formula; system; theory; remark; result
non-crystalline In–Ga–Zn oxide with [In]:[Ga]:[Zn] = 2:1:1; O atom (neighbours Ga at 1.87 Å (which has 4 O), Zn at 1.96 Å (4 O), In at 2.21 Å (6 O), In at 2.59 Å (6 O)), defect-free, quenched sample 7, 1 eV broadening, energy scale calibrated to ZnO's measured peak; LAK with a full core hole on r2SCAN geometries; "not checked against measurements; a learned potential made the glass"; "O K-edge XANES peak height (absolute cross section, peak 1 of 3) 0.99 Mb; O K-edge XAS intensity at the top of peak 2 of 3 (as a cross section) 0.80 Mb; O K-edge XAS peak height (absolute cross section, 3rd of 3 peaks) 0.83 Mb"
amorphous GaZnO_x (Ga/Zn = 1/2); O atom (neighbours Ga at 1.89 Å (which has 4 O), Ga at 1.90 Å (4 O), Zn at 2.07 Å (4 O)), defect-free, quenched sample 7, 1 eV broadening, energy scale calibrated to ZnO's measured peak; r2SCAN with a full core hole; "not checked against measurements; a learned potential made the glass"; "O K-edge XANES peak height (absolute cross section, peak 1 of 3) 1.15 Mb; O K-edge XAS intensity at the top of peak 2 of 3 (as a cross section) 1.02 Mb; O K-edge XAS peak height (absolute cross section, 3rd of 3 peaks) 0.44 Mb"
low-density amorphous InGaZnO4 (4.75 g/cm³); O atom (neighbours Zn at 2.01 Å (which has 4 O), Zn at 2.02 Å (4 O), In at 2.09 Å (6 O), In at 2.57 Å (6 O)), defect-free, quenched sample 7, 1 eV broadening, energy scale calibrated to ZnO's measured peak; r2SCAN with a full core hole; "not checked against measurements; a learned potential made the glass"; "O K-edge XANES peak height (absolute cross section, peak 1 of 2) 1.22 Mb; O K-edge XAS intensity at the top of peak 2 of 2 (as a cross section) 0.43 Mb"
non-crystalline In–Ga–Zn oxide with [In]:[Ga]:[Zn] = 1:4:1; "O atom (neighbours Ga at 1.83 Å (which has 4 O), Ga at 1.92 Å (5 O), In at 2.12 Å (6 O); 3.65 Å from the defect) at an O vacancy (charge 0; the missing O was bonded to 1 In and 2 Ga; nearest metals In at 1.2 Å, Ga at 1.6 Å, Ga at 3.2 Å, Ga at 3.3 Å and Ga at 3.4 Å), 1 eV broadening, energy scale calibrated to ZnO's measured peak"; r2SCAN with a full core hole; "not checked against measurements; a learned potential made the glass; includes a lasting rearrangement of the glass"; "O K-edge XANES peak height (absolute cross section, peak 1 of 2) 0.93 Mb; O K-edge XAS intensity at the top of peak 2 of 2 (as a cross section) 0.81 Mb"
amorphous In-Ga-Zn oxide (In:Ga:Zn = 3:2:1); "O atom (of a hydroxyl; neighbours Zn at 2.05 Å (which has 5 O), In at 2.16 Å (6 O), In at 2.63 Å (6 O); H at 0.975 Å; 0.97 Å from the defect) at interstitial H (charge +1; as a hydroxyl; nearest metals Zn at 2.4 Å, Ga at 2.5 Å, In at 2.6 Å, In at 2.9 Å and Ga at 3.0 Å), 1 eV broadening, energy scale calibrated to ZnO's measured peak"; r2SCAN with half a core hole; "not checked against measurements; a learned potential made the glass"; "O K-edge XANES peak height (absolute cross section, peak 1 of 2) 0.82 Mb; O K-edge XAS intensity at the top of peak 2 of 2 (as a cross section) 1.39 Mb"
amorphous In-Ga-Zn oxide (In:Ga:Zn = 2:1:3); O atom (neighbours Zn at 1.93 Å (which has 3 O), Zn at 1.99 Å (4 O), Zn at 2.03 Å (4 O), Zn at 2.04 Å (4 O)), defect-free, quenched sample 7, 1 eV broadening, energy scale calibrated to ZnO's measured peak; LAK with a full core hole on r2SCAN geometries; "not checked against measurements; a learned potential made the glass"; "O K-edge XANES peak height (absolute cross section, peak 1 of 3) 1.09 Mb; O K-edge XAS intensity at the top of peak 2 of 3 (as a cross section) 0.82 Mb; O K-edge XAS peak height (absolute cross section, 3rd of 3 peaks) 0.48 Mb"
amorphous InGaO_x (In/Ga = 1/2); "O atom (neighbours Ga at 1.86 Å (which has 4 O), Ga at 1.88 Å (4 O), In at 2.10 Å (6 O); 2.23 Å from the defect) at an O vacancy (charge 0; the missing O was bonded to 3 In and 1 Ga; nearest metals In at 1.7 Å, Ga at 2.1 Å, In at 2.3 Å, In at 2.4 Å and Ga at 3.0 Å), 1 eV broadening, energy scale calibrated to ZnO's measured peak"; r2SCAN with half a core hole; "not checked against measurements; a learned potential made the glass"; "O K-edge XANES peak height (absolute cross section, peak 1 of 3) 0.95 Mb; O K-edge XAS intensity at the top of peak 2 of 3 (as a cross section) 1.17 Mb; O K-edge XAS peak height (absolute cross section, 3rd of 3 peaks) 0.50 Mb"
non-crystalline In–Ga–Zn oxide with [In]:[Ga]:[Zn] = 3:1:1; O atom (neighbours Zn at 1.98 Å (which has 5 O), Zn at 2.08 Å (6 O), In at 2.14 Å (5 O), In at 2.18 Å (5 O)), defect-free, quenched sample 8, 1 eV broadening, energy scale calibrated to ZnO's measured peak; LAK with a full core hole on r2SCAN geometries; "not checked against measurements; a learned potential made the glass"; "O K-edge XANES peak height (absolute cross section, peak 1 of 4) 0.79 Mb; O K-edge XAS intensity at the top of peak 2 of 4 (as a cross section) 0.83 Mb; O K-edge XAS peak height (absolute cross section, 3rd of 4 peaks) 0.56 Mb; oxygen K-edge X-ray absorption cross section at peak 4 of 4 0.35 Mb"